LC-ωPBE predicts that the As_N defect in orthorhombic SbN2F5 (Immm) (1 in 8) has a computed largest Eg near the Fermi energy of 9.027 eV and a computed E_LUMO − E_HOMO of 9.027 eV.
r2SCAN+SOC predicts that YAu8Al4 (C2/m) has a density of states within about 0.4 eV of the Fermi energy of 0.321 states/eV per atom.